Simulation summary

## Zr$_2$Ir$_3$Ga intermetallic (P6$_3$/mmc, no. 194)
a learned potential, on a structure that the potential relaxed and DFT didn't results
volume by a learned potential, on a structure that it relaxed and DFT didn't: 16.38 Å³ per atom
formation energy by a learned potential, on a structure that it relaxed and DFT didn't: -0.834 eV per atom
energy above rivals by a learned potential, on a structure that it relaxed and DFT didn't: 34 meV per atom

## Li$_3$O$_4$RbSi (R-3, no. 148)
a learned potential, on a structure that the potential relaxed and DFT didn't results
volume by a learned potential, on a structure that it relaxed and DFT didn't: 12.34 Å³ per atom
formation energy by a learned potential, on a structure that it relaxed and DFT didn't: -2.496 eV per atom
energy above rivals by a learned potential, on a structure that it relaxed and DFT didn't: 101 meV per atom